Compound  System  Method  max. I restoring force [eV/Å]  Displacement of I along the outward surface normal at the maximum restoring force [Å]  Polar ejection angle θ as the I clears the surface [degrees]  Parallel kinetic energy E_∥ of I on clearing the surface [eV]  Slab kinetic energy at the moment of I escape [eV]  max. displacement in the slab as the I gets clear [Å]
H-passivated Si(100)-2×1 (one H on every dimer atom) after H-to-I exchange at an areal density of 3.4 nm⁻²  recoil ejection of I from the surface, outermost I atom with 1 I-Si bond to the surface, 4.355 eV recoil along the outward surface normal, 1.18 nm² cell, 0 K, single trajectory  r2SCAN molecular dynamics  2.00  0.91  23  0.10  0.51  0.27